DFT results

compound  symmetry  system  theory  remark  result
cubic Li$_2$AgIn  No. 216  (001) single crystal, in-plane transport perpendicular to [110], fully diffuse surface scattering (p = 0)  r²SCAN + a Boltzmann size-effect model  not checked against measurements; its bulk resistivity comes from a calculation that missed its lab check  thin-film resistivity at 295 K and 5 nm thickness 17.6 micro-ohm cm; thin-film resistivity at 295 K and 10 nm thickness 13.0 micro-ohm cm; thin-film resistivity at 295 K and 20 nm thickness 10.4 micro-ohm cm
hexagonal LaCu$_2$  No. 191  (10-11) single crystal, in-plane transport perpendicular to [-12-10], fully diffuse surface scattering (p = 0)  r²SCAN + a Boltzmann size-effect model  not checked against measurements; its bulk resistivity comes from a calculation that missed its lab check  thin-film resistivity at 295 K and 5 nm thickness 38.1 micro-ohm cm; thin-film resistivity at 295 K and 10 nm thickness 30.0 micro-ohm cm; thin-film resistivity at 295 K and 20 nm thickness 25.8 micro-ohm cm
orthorhombic TiNi$_2$Cu  No. 59  (110) top surface, current along [001], single crystal, fully diffuse surfaces, setting with a < b  r²SCAN + a Boltzmann size-effect model  not checked against measurements; its bulk resistivity comes from a calculation that missed its lab check  thin-film resistivity at 295 K and 5 nm thickness 54.5 micro-ohm cm; thin-film resistivity at 295 K and 10 nm thickness 41.7 micro-ohm cm; thin-film resistivity at 295 K and 20 nm thickness 34.6 micro-ohm cm
ZrAu3  Pmmn  (010) top surface, current in that plane and perpendicular to [100], single crystal with fully diffuse surfaces, with the a axis shorter than b  r²SCAN + a Boltzmann size-effect model  not checked against measurements; its bulk resistivity comes from a calculation that missed its lab check  thin-film resistivity at 295 K and 5 nm thickness 64.1 micro-ohm cm; thin-film resistivity at 295 K and 10 nm thickness 52.9 micro-ohm cm; thin-film resistivity at 295 K and 20 nm thickness 47.3 micro-ohm cm
hexagonal Mg$_2$Cu$_3$Si  No. 194  (11-20) single crystal, transport along [0001], fully diffuse surface scattering (p = 0)  r²SCAN + a Boltzmann size-effect model  not checked against measurements; its bulk resistivity comes from a calculation that missed its lab check  thin-film resistivity at 295 K and 5 nm thickness 10.2 micro-ohm cm; thin-film resistivity at 295 K and 10 nm thickness 7.50 micro-ohm cm; thin-film resistivity at 295 K and 20 nm thickness 5.98 micro-ohm cm
C49 TiSi$_2$  No. 63  (010) single crystal, in-plane transport perpendicular to [100], fully diffuse surface scattering (p = 0)  r²SCAN + a Boltzmann size-effect model  not checked against measurements; its bulk resistivity comes from a calculation that missed its lab check  thin-film resistivity at 295 K and 5 nm thickness 24.6 micro-ohm cm; thin-film resistivity at 295 K and 10 nm thickness 18.9 micro-ohm cm; thin-film resistivity at 295 K and 20 nm thickness 15.8 micro-ohm cm
hexagonal Ni$_3$Sn  No. 194  (0001) single crystal, transport along [11-20], fully diffuse surface scattering (p = 0)  r²SCAN + a Boltzmann size-effect model  not checked against measurements; its bulk resistivity comes from a calculation that missed its lab check  thin-film resistivity at 295 K and 5 nm thickness 45.7 micro-ohm cm; thin-film resistivity at 295 K and 10 nm thickness 31.9 micro-ohm cm; thin-film resistivity at 295 K and 20 nm thickness 24.3 micro-ohm cm
ScRuSi  Pnma  (101) top surface, current along [010], single crystal with fully diffuse surfaces  r²SCAN + a Boltzmann size-effect model  not checked against measurements; its bulk resistivity comes from a calculation that missed its lab check  thin-film resistivity at 295 K and 5 nm thickness 51.6 micro-ohm cm; thin-film resistivity at 295 K and 10 nm thickness 48.1 micro-ohm cm; thin-film resistivity at 295 K and 20 nm thickness 46.4 micro-ohm cm
rhombohedral Mg$_2$Ni$_3$P  No. 166  (11-20) single crystal, transport along [1-10-1], fully diffuse surface scattering (p = 0)  r²SCAN + a Boltzmann size-effect model  not checked against measurements; its bulk resistivity comes from a calculation that missed its lab check  thin-film resistivity at 295 K and 5 nm thickness 21.3 micro-ohm cm; thin-film resistivity at 295 K and 10 nm thickness 18.5 micro-ohm cm; thin-film resistivity at 295 K and 20 nm thickness 17.0 micro-ohm cm
theta-CuGa$_2$  -  (110) single crystal, transport along [1-10], fully diffuse surface scattering (p = 0)  r²SCAN + a Boltzmann size-effect model  not checked against measurements; its bulk resistivity comes from a calculation that missed its lab check  thin-film resistivity at 295 K and 5 nm thickness 17.1 micro-ohm cm; thin-film resistivity at 295 K and 10 nm thickness 12.0 micro-ohm cm; thin-film resistivity at 295 K and 20 nm thickness 9.13 micro-ohm cm
NiAs-type IrSn  -  (10-11) single crystal, in-plane transport perpendicular to [-12-10], fully diffuse surface scattering (p = 0)  r²SCAN + a Boltzmann size-effect model  not checked against measurements; its bulk resistivity comes from a calculation that missed its lab check  thin-film resistivity at 295 K and 5 nm thickness 28.1 micro-ohm cm; thin-film resistivity at 295 K and 10 nm thickness 20.9 micro-ohm cm; thin-film resistivity at 295 K and 20 nm thickness 17.1 micro-ohm cm
Cu3Al  Pmmn  (101) top surface, current along [010], single crystal with fully diffuse surfaces, with the a axis shorter than b  r²SCAN + a Boltzmann size-effect model  not checked against measurements; its bulk resistivity comes from a calculation that missed its lab check  thin-film resistivity at 295 K and 5 nm thickness 13.7 micro-ohm cm; thin-film resistivity at 295 K and 10 nm thickness 9.71 micro-ohm cm; thin-film resistivity at 295 K and 20 nm thickness 7.47 micro-ohm cm
MgAl2  I41/amd  (111) top surface, current along [1-10], single crystal with fully diffuse surfaces  r²SCAN + a Boltzmann size-effect model  not checked against measurements; its bulk resistivity comes from a calculation that missed its lab check  thin-film resistivity at 295 K and 5 nm thickness 13.2 micro-ohm cm; thin-film resistivity at 295 K and 10 nm thickness 9.43 micro-ohm cm; thin-film resistivity at 295 K and 20 nm thickness 7.36 micro-ohm cm
CsCl-type LiAg  No. 221  (111) single crystal, transport along [10-1], fully diffuse surface scattering (p = 0)  r²SCAN + a Boltzmann size-effect model  not checked against measurements; its bulk resistivity comes from a calculation that missed its lab check  thin-film resistivity at 295 K and 5 nm thickness 20.9 micro-ohm cm; thin-film resistivity at 295 K and 10 nm thickness 14.2 micro-ohm cm; thin-film resistivity at 295 K and 20 nm thickness 10.7 micro-ohm cm
alpha-Ti  P63/mmc  (10-10) top surface, current along [-12-10], single crystal with fully diffuse surfaces  PBEsol + a Boltzmann size-effect model  the lattice has imaginary phonons at 295 K in one or more functionals  thin-film resistivity at 295 K and 5 nm thickness 58.8 micro-ohm cm; thin-film resistivity at 295 K and 10 nm thickness 53.7 micro-ohm cm; thin-film resistivity at 295 K and 20 nm thickness 51.2 micro-ohm cm
CrB-type VB  -  grain-boundary-free, perfectly rough surfaces (p = 0), orientationally averaged  PBEsol + a Boltzmann size-effect model  not checked against measurements; its bulk resistivity comes from a calculation that missed its lab check  thin-film resistivity at 295 K and 5 nm thickness 21.4 micro-ohm cm; thin-film resistivity at 295 K and 10 nm thickness 15.6 micro-ohm cm; thin-film resistivity at 295 K and 20 nm thickness 12.3 micro-ohm cm; thin-film resistivity at 295 K and 50 nm thickness 10.3 micro-ohm cm